DFT results

Se2 Si1 (space group Ibam), at 6 GPa; r²SCAN+D3(BJ); lowest ω_opt(Γ) (< 0 if imaginary): 93.24 1/cm
CdMn2TiO6 (space group R3), on the lattice of CdMn2SnO6; MACE-MPA-0 (machine-learned potential); lowest ω_opt(Γ) (< 0 if imaginary): 101.0 1/cm
NaRuF6 (space group R-3), +0.5% biaxial strain in the (0001) plane; DFT (PBEsol) (remark: doubtful: it relaxed to a cell whose proportions differ from the given one's by over 8%); lowest ω_opt(Γ) (< 0 if imaginary): 40.22 1/cm
Mo2GaC (space group P-6m2); HSE06 hybrid DFT; lowest ω_opt(Γ) (< 0 if imaginary): 120.1 1/cm
ordered In₀.₇₅Ga₀.₂₅Se (space group R3m), +1.6% uniaxial strain along [11-20], other dimensions held; rVV10; lowest ω_opt(Γ) (< 0 if imaginary): 17.83 1/cm
CsSr2F5 (space group I4/mmm); PET-MAD-S 1.6 (machine-learned potential); lowest ω_opt(Γ) (< 0 if imaginary): -60.82 1/cm
TiRh5 (space group Cmmm), at 10 GPa; DFT (PBEsol); lowest ω_opt(Γ) (< 0 if imaginary): 155.5 1/cm
ordered BeZn₂S₂.₅Se₀.₅ (space group P3m1); DFT (PBEsol); lowest ω_opt(Γ) (< 0 if imaginary): 41.86 1/cm; orientationally averaged electronic relative permittivity ε_r,∞: 6.033; static refractive index n(0) averaged over directions: 2.456; double refraction (n_e − n_o): 0.031
Ti5Al2 (space group C2/m), at 3 GPa; PET-OMAD-S (machine-learned potential); lowest ω_opt(Γ) (< 0 if imaginary): 164.0 1/cm
Au2 Cu1 Ta1 (space group P4/mmm); PET-OMat-S (machine-learned potential); lowest ω_opt(Γ) (< 0 if imaginary): 75.99 1/cm
Ba2 Nb2 O7 (space group C2/m), at 8 GPa; r2SCAN meta-GGA; lowest ω_opt(Γ) (< 0 if imaginary): -73.54 1/cm
GaClBrI (space group P21/m); r²SCAN+D3(BJ); lowest ω_opt(Γ) (< 0 if imaginary): 15.13 1/cm